According to r²SCAN+rVV10 on r²SCAN geometries, an interstitial Co atom in amorphous hydrogenated silicon carbonitride, a-SiCN:H, containing 21 at.% H (mean over the most stable site of each cell) (remark: not checked against measurements; the glass is a bond-switching model; the guest binds to a flaw of the glass in some cells) has a (+2/+1) CTL above the VBM of 0.07 eV, a (+1/0) CTL above the VBM of 1.53 eV and an acceptor ionization energy (0/-1) of 1.76 eV.
At the r²SCAN+rVV10 with HSE06 band edges + a polaron self-interaction correction level, Zn-site Bi in ordered Mg0.5Zn0.5Se (P-4m2, no. 115) (atomically ordered alloy) (remark: spin-orbit coupling matters here, and is left out; the host's gap may be too narrow) shows a (+1/0) CTL above the VBM of 1.96 eV and a donor ionization energy (+1/0) of 0.98 eV.
At the G0W0 from r²SCAN + r²SCAN relaxation energies level, Ta-site Bi in ferroelectric TaLiO3 (R3c, no. 161) (remark: spin-orbit coupling matters here, and is left out; the host's gap is unsure; not converged with the cell's size; not checked against measurements) shows a (0/-2) CTL above the VBM of 2.97 eV.
According to DD-RSH-CAM, Gd on Nb's site in B-Nb2O5 (C2/c) (remark: a charge may not be stable; 4f levels left out) has an acceptor ionization energy (0/-1) of 1.84 eV and a (0/-1) CTL below the CBM of 2.98 eV.